Within transition-state theory on optB88-vdW//r²SCAN+rVV10 (no better than guessing on published processes), the initial uptake of methoxo(methyl)bis(methylcyclopentadienyl)hafnium after the inhibitor bis(dimethylamino)dimethylsilane (100 Pa; a full layer wherever it stays) on Cu(111) (clean) vs. a-SiO$_{2}$ (4.1 OH nm⁻²) (gas-phase precursor at a pressure of 10 Pa) (remark: r2SCAN+rVV10 missed its lab check on sticking probabilities; first steps on ideal surfaces, not a film's selectivity; one patch of a glass that a learned potential made; the limits are for a further step that takes 1 s or no time; the reference surface relaxed to a lower form; the slab has a lower form; this approach missed its lab check on selectivity; uptake on Cu(111) may be too high; uptake on SiO2 may be too high) is found to have a lower bound on log10(r$_{uptake}$ on Cu(111) / r$_{uptake}$ on SiO$_{2}$) at 150 °C of -0.2, a lower bound on log10(r$_{uptake}$ on Cu(111) / r$_{uptake}$ on SiO$_{2}$) at 250 °C of -0.4, a lower bound on log10(r$_{uptake}$ on Cu(111) / r$_{uptake}$ on SiO$_{2}$) at 350 °C of -0.5, a maximum log10 ratio of uptake rates, Cu(111) over SiO$_{2}$, at 150 °C (upper bound) of 8.0, a maximum log10 ratio of uptake rates, Cu(111) over SiO$_{2}$, at 250 °C (upper bound) of 6.2 and a maximum log10 ratio of uptake rates, Cu(111) over SiO$_{2}$, at 350 °C (upper bound) of 5.0.